First-principles data

When Ba2Pd5Au5 in Pmmm is calculated with r²SCAN, the volume-normalised absorption cross-section of a small spherical particle in water over 400–700 nm is 16 μm²/μm³ and the volume-normalised absorption cross-section of a small spherical particle in water over 700–1350 nm is 4.2 μm²/μm³.
When ScCoIn in Cmcm is calculated with r²SCAN, the resistivity–mean free path product along the worst axis is 24.9 ×10⁻¹⁶ Ω m² and the current spin polarization is 63 %.
We ran r²SCAN on Rb3RhF7 in Cm and found that its 4p-projected electron count per Rb site in the occupied bands is 6.0, its Rb 4p-band center vs. VBM (occupied states) is -8.60 eV, its 4d-projected electron count per Rh site in the occupied bands is 6.6, its Rh 4d-band center vs. VBM (occupied states) is -3.29 eV, its 2p-projected electron count per F site in the occupied bands is 5.6 and its F 2p-band center vs. VBM (occupied states) is -3.18 eV.
When Ca2PbSi3O9 in P-1 is calculated with r²SCAN, the hole eff. mass (6° from [1−10]) is 2.7 m0, the hole effective mass at 18° from the c axis is 14 m0 and the hole eff. mass (20° from [11−1]) is 16 m0.
When Mn2TaAl in Fm-3m is calculated with r²SCAN with spin–orbit coupling, the spin magnetisation is 0.92 T.
When Li8Sb2S in Immm is calculated with r²SCAN, the energy above hull (E_hull) is 51 meV/atom, the atomization energy per atom is 2.78 eV atom⁻¹, the ρ is 2.83 g/cm³ and the heat of formation with spin-orbit effects included is -0.900 eV atom⁻¹.
We ran r²SCAN on LaBi3Ti3O12 in Pc and found that its B is 90.1 GPa.
We ran r²SCAN+rVV10 on YAgTeS in R-3m and found that its average Bader charge of Ag is 0.20 e, its average Bader charge of Y is 1.98 e, its average Bader charge of Te is -0.84 e and its average Bader charge of S is -1.34 e.